With scalar-relativistic ωB97M-V, we obtain for a single gas-phase pair of neutral Br and Ir atoms (lowest electronic state found, head-on collision, vs. center-of-mass energy) (remark: not checked against measurements; lacks spin-orbit coupling, which matters here) a r$_{min}$(E = 1 eV) of 1.814 Å, a r$_{min}$(E = 3 eV) of 1.742 Å, a r$_{min}$(E = 10 eV) of 1.599 Å, a r$_{min}$(E = 30 eV) of 1.408 Å and a r$_{min}$(E = 100 eV) of 1.162 Å.
Calculations on a single gas-phase pair of neutral Mn and Sn atoms (lowest electronic state found, head-on collision, vs. center-of-mass energy) with scalar-relativistic PBE0 (remark: not checked against measurements) yield a r$_{min}$(E = 1 eV) of 2.000 Å, a r$_{min}$(E = 3 eV) of 1.875 Å, a r$_{min}$(E = 10 eV) of 1.653 Å, a r$_{min}$(E = 30 eV) of 1.402 Å, a r$_{min}$(E = 100 eV) of 1.113 Å and a r$_{min}$(E = 300 eV) of 0.850 Å.
With scalar-relativistic ωB97M-V, we obtain for a single gas-phase pair of neutral He and Sn atoms (lowest electronic state found, head-on collision, vs. center-of-mass energy) (remark: not checked against measurements) a r$_{min}$(E = 1 eV) of 1.775 Å, a r$_{min}$(E = 3 eV) of 1.487 Å, a r$_{min}$(E = 10 eV) of 1.192 Å, a r$_{min}$(E = 30 eV) of 0.940 Å, a r$_{min}$(E = 100 eV) of 0.671 Å and a r$_{min}$(E = 300 eV) of 0.456 Å.
With scalar-relativistic ωB97M-V, we obtain for a single gas-phase pair of neutral Li and Hf atoms (lowest electronic state found, head-on collision, vs. center-of-mass energy) (remark: not checked against measurements; lacks spin-orbit coupling, which matters here) a r$_{min}$(E = 1 eV) of 1.933 Å, a r$_{min}$(E = 3 eV) of 1.618 Å, a r$_{min}$(E = 10 eV) of 1.275 Å, a r$_{min}$(E = 30 eV) of 1.013 Å and a r$_{min}$(E = 100 eV) of 0.742 Å.
Calculations on a single gas-phase pair of neutral Sr and Tc atoms (lowest electronic state found, head-on collision, vs. center-of-mass energy) with scalar-relativistic MP2 (remark: not checked against measurements) yield a r$_{min}$(E = 30 eV) of 1.397 Å, a r$_{min}$(E = 100 eV) of 1.140 Å, a r$_{min}$(E = 300 eV) of 0.906 Å, a r$_{min}$(E = 1000 eV) of 0.656 Å and a r$_{min}$(E = 3000 eV) of 0.4674 Å.
With scalar-relativistic r²SCAN, we obtain for a single gas-phase pair of neutral Ca and Ba atoms (lowest electronic state found, head-on collision, vs. center-of-mass energy) (remark: not checked against measurements) a r$_{min}$(E = 3000 eV) of 0.4218 Å.
Calculations on an isolated pair of neutral H and Ba atoms (lowest electronic state found, head-on collision, by centre-of-mass energy) with scalar-relativistic MP2 (remark: not checked against measurements) yield a r$_{min}$(E = 1 eV) of 1.510 Å, a r$_{min}$(E = 3 eV) of 1.367 Å, a r$_{min}$(E = 10 eV) of 1.114 Å, a r$_{min}$(E = 30 eV) of 0.854 Å, a r$_{min}$(E = 100 eV) of 0.586 Å and a r$_{min}$(E = 300 eV) of 0.3754 Å.
Calculations on a single gas-phase pair of neutral Cu and Bi atoms (lowest electronic state found, head-on collision, vs. center-of-mass energy) with scalar-relativistic r²SCAN (remark: not checked against measurements) yield a r$_{min}$(E = 300 eV) of 0.915 Å, a r$_{min}$(E = 1000 eV) of 0.675 Å and a r$_{min}$(E = 3000 eV) of 0.4973 Å.
With scalar-relativistic LDA, we obtain for an isolated pair of neutral Rb and Ag atoms (lowest electronic state found, head-on collision, by centre-of-mass energy) (remark: not checked against measurements) a r$_{min}$(E = 1000 eV) of 0.670 Å and a r$_{min}$(E = 3000 eV) of 0.4736 Å.
Calculations on a pair of neutral Ni atoms in vacuum (lowest electronic state found, head-on collision, vs. center-of-mass energy) with scalar-relativistic MP2 (remark: not checked against measurements; far from CCSD(T), as second order isn't enough) yield a r$_{min}$(E = 3 eV) of 1.456 Å and a r$_{min}$(E = 10 eV) of 1.329 Å.
Calculations on a single gas-phase pair of neutral O and Re atoms (lowest electronic state found, head-on collision, vs. center-of-mass energy) with scalar-relativistic PBE0 (remark: not checked against measurements) yield a r$_{min}$(E = 300 eV) of 0.677 Å, a r$_{min}$(E = 1000 eV) of 0.4799 Å and a r$_{min}$(E = 3000 eV) of 0.3263 Å.
With scalar-relativistic r²SCAN, we obtain for a single gas-phase pair of neutral P and Ru atoms (lowest electronic state found, head-on collision, vs. center-of-mass energy) (remark: not checked against measurements) a r$_{min}$(E = 1 eV) of 1.611 Å, a r$_{min}$(E = 3 eV) of 1.549 Å, a r$_{min}$(E = 10 eV) of 1.416 Å, a r$_{min}$(E = 30 eV) of 1.233 Å, a r$_{min}$(E = 100 eV) of 0.999 Å and a r$_{min}$(E = 300 eV) of 0.774 Å.